Computed values

| Compound | Case | Functional | Remark | Kinetic energy of the scattered Kr [eV] | Retained energy fraction of reflected Kr [%] | Kr reflection angle (from the surface normal) [deg] | Scattering angle of reflected Kr relative to the incident direction [deg] |
|---|---|---|---|---|---|---|---|
| pristine TiN(100) | one impact of a neutral 25 eV Kr atom, incident along the normal, aimed at a point 0.1 Å from the highest Ti atom, on a line that passes 0.10 Å from Ti 0.2 Å below the top and 0.10 Å from N 2.2 Å below the top, slab at 0 K | r2SCAN molecular dynamics | not checked against measurements; one trajectory, not a mean | 5.89 | 23.6 | 5 | 175 |